Calculated properties

compound; space group; system; functional; remark; result; experimental value
LaSc2RuO6; R3, No. 146; -; PBE; -; maximum local spin moment 0.803 μB; -
La2FeAlO6; R-3, No. 148; -1.6% biaxial strain in the (0001) plane; PBE; -; maximum local spin moment 3.954 μB; -
Mn4BiB3O10; Cm; -; PBE+U; -; maximum local spin moment 4.650 μB; -
CoNiTi2O6; R3, No. 146; +3.6% uniaxial strain along [0001], other dimensions held; PBEsol; not the ground state; "maximum local spin moment 2.410 μB; strain-induced change in total energy 10.39 meV per atom; uniaxial normal stress (compression negative) 9.158 GPa"; -
Mn3OF5; C2/m; -; PBE+U; -; maximum local spin moment 4.690 μB; -
Ruddlesden–Popper K2NiF4; -; -1.2% biaxial strain in the (001) plane; PBEsol+U; -; maximum local spin moment 1.847 μB; unstrained K2NiF4 (K2NiF4 type, I4/mmm): ordered moment = 2 μB (for Ni)
FeAlO3; R32, No. 155; -; LDA; -; maximum local spin moment 3.837 μB; -
Na6TiV2F18; P-3m1; -; PBE+U; -; maximum local spin moment 0.980 μB; -
EuNaInHg; P4/nmm; -; PW91; -; maximum local spin moment 6.783 μB; -
Zr2Ni3O8; C2/c, No. 15; -; r2SCAN; -; maximum local spin moment 1.380 μB; -
Na4Mn7CoO16; P2/m; -; r2SCAN; -; maximum local spin moment 3.800 μB; -
rhombohedral FeF3; R-3c; +2.25% shear strain between [11-20] and [1-100]; PBEsol+U; -; "maximum local spin moment 4.320 μB; strain-induced change in total energy 0.801 meV per atom; shearing stress (τ) 0.921 GPa"; unstrained FeF3 (rhombohedral, R-3c): ordered moment = 4.45 μB (for Fe, neutron diffraction)
MoVTe4; P-6m2, No. 187; -; r2SCAN+rVV10; -; maximum local spin moment 1.203 μB; -
FeCo; Pm-3m, No. 221; on the lattice of TiCo; PW91; -; maximum local spin moment 2.915 μB; unstrained FeCo (CuZn type, Pm-3m): ordered moment = 3 μB (for Fe, ordered state)
Mn3TeO6; R-3; -; PBE; not the ground state; maximum local spin moment 4.460 μB; -
La2NiAlO6; C2/m, No. 12; -; optB88-vdW; -; maximum local spin moment 0.751 μB; -